Relaxed structures from a DFT study of Ge on Al's site next to Ti on Al's site in AlN (P63mc)

They can include metastable forms, forms that only their symmetry keeps from distorting, and reference structures, such as a clean host or a free molecule. Many lattices were held, and may come from another functional. Learned potentials proposed many of the starting structures, and made any amorphous part.

A supercell with the defect (78 Al, 1 Ge, 80 N and 1 Ti atoms, charge +1, net moment 1 μB), relaxed in HSE06:
160
Lattice="-12.4285 0 0 6.2142 -5.3817 9.9579 -1.5536 13.4542 0" pbc="T T T"
Al -12.428 1.796 0
Al -9.317 1.797 0.002
Al -6.214 1.795 0.002
Al -3.111 1.798 0.002
Al -7.767 4.488 0.012
Al -4.661 4.483 0
Al -12.43 7.149 0.004
Al -3.105 7.149 0.005
Al -9.317 7.172 0.01
Al -6.219 7.172 0.01
Al -10.855 9.879 0.006
Al -4.68 9.88 0.006
Ge -1.553 9.872 0
Al -12.407 12.573 0.009
Al -9.314 12.562 0.006
Al -6.221 12.562 0.005
Al -3.128 12.573 0.009
N -10.873 -0.897 1.901
N -7.768 -0.898 1.903
N -4.66 -0.898 1.901
N -1.556 -0.897 1.901
N -9.321 1.791 1.9
N -6.214 1.791 1.9
N -3.107 1.793 1.9
N -0.001 1.791 1.898
N -10.879 4.483 1.896
N -7.767 4.49 1.919
N -4.657 4.483 1.897
N -1.553 4.484 1.897
N -9.319 7.174 1.916
N -6.216 7.175 1.917
N -3.103 7.178 1.894
N -0.004 7.178 1.894
N -10.881 9.868 1.896
N -7.768 9.869 1.895
N -4.654 9.868 1.896
N -1.554 9.86 1.885
Al -10.875 0.902 2.492
Al -7.767 0.898 2.491
Al -4.66 0.897 2.49
Al -1.555 0.902 2.493
Al -9.327 3.585 2.485
Al -6.208 3.583 2.485
Al -3.105 3.586 2.49
Al -0.002 3.586 2.489
Al -10.879 6.271 2.483
Al -7.768 6.279 2.514
Al -4.656 6.271 2.484
Al -1.553 6.272 2.491
Al -9.319 8.977 2.484
Al -6.216 8.977 2.485
Al -3.127 8.956 2.503
Al 0.021 8.956 2.503
Al -10.872 11.665 2.495
Al -7.767 11.663 2.492
Al -4.663 11.665 2.495
Al -1.554 11.686 2.496
N -9.325 -1.789 4.39
N -6.213 -1.792 4.391
N -3.104 -1.79 4.389
N -0.001 -1.8 4.383
N -7.768 0.898 4.393
N -4.656 0.893 4.39
N -1.552 0.896 4.389
N 1.548 0.894 4.389
N -9.334 3.58 4.383
N -6.202 3.58 4.383
N -3.104 3.585 4.391
N -0.003 3.586 4.39
N -4.644 6.275 4.379
N -1.553 6.276 4.385
N 1.537 6.275 4.378
N -9.327 8.986 4.379
N -6.208 8.986 4.38
N -3.102 8.972 4.388
N -0.005 8.972 4.388
N -7.768 6.286 4.455
Al -9.362 7.198 4.946
Al -6.174 7.198 4.946
Al -7.768 -0.897 4.979
Al -4.658 -0.898 4.98
Al -1.553 -0.894 4.982
Al 1.551 -0.896 4.981
Al -9.327 1.785 4.975
Al -6.208 1.785 4.975
Al -3.105 1.791 4.979
Al -0.002 1.793 4.979
Al -7.768 4.447 4.957
Al -4.654 4.482 4.973
Al -1.554 4.482 4.979
Al 1.547 4.482 4.973
Al -3.098 7.174 4.98
Al -0.009 7.174 4.98
Al -7.768 9.87 4.975
Al -4.655 9.877 4.982
Al -1.554 9.869 4.992
Al 1.548 9.877 4.981
N -7.768 4.373 6.842
N -6.093 7.23 6.843
N 2.987 7.23 6.843
N -6.214 -3.596 6.878
N -3.09 -3.568 6.879
N -0.001 -3.583 6.884
N 3.091 -3.568 6.877
N -7.768 -0.902 6.879
N -4.656 -0.904 6.882
N -1.549 -0.892 6.88
N 1.545 -0.897 6.88
N -6.202 1.772 6.881
N -3.105 1.789 6.881
N -0.002 1.793 6.881
N 3.095 1.772 6.881
N -4.659 4.481 6.883
N -1.554 4.482 6.883
N 1.552 4.482 6.883
N -3.085 7.179 6.877
N -0.022 7.18 6.877
Ti -7.767 6.346 7.304
Al -6.208 3.561 7.433
Al 3.101 3.561 7.433
Al -6.213 -1.794 7.465
Al -3.097 -1.783 7.473
Al -0.003 -1.792 7.475
Al 3.1 -1.783 7.468
Al -7.767 0.89 7.459
Al -4.651 0.886 7.467
Al -1.552 0.897 7.472
Al 1.542 0.89 7.468
Al -3.103 3.579 7.466
Al -0.004 3.581 7.466
Al -4.614 6.276 7.471
Al -1.554 6.276 7.472
Al 1.507 6.277 7.471
Al -6.189 9.004 7.468
Al -3.102 8.972 7.471
Al -0.005 8.974 7.47
Al 3.082 9.004 7.468
N -4.66 -4.484 9.366
N -1.554 -4.485 9.37
N 1.554 -4.484 9.37
N 4.661 -4.484 9.366
N -6.214 -1.794 9.365
N -3.104 -1.79 9.375
N -0.002 -1.79 9.376
N 3.106 -1.791 9.368
N -4.66 0.903 9.372
N -1.553 0.899 9.376
N 1.553 0.904 9.373
N 4.661 0.898 9.365
N -6.232 3.597 9.369
N -3.113 3.584 9.371
N 0.006 3.585 9.371
N 3.125 3.597 9.369
N -7.768 6.264 9.409
N -4.657 6.279 9.37
N -1.554 6.276 9.371
N 1.55 6.279 9.37
Al -4.661 -0.9 9.956
Al 4.661 -0.904 9.955
Al -1.554 4.485 9.956
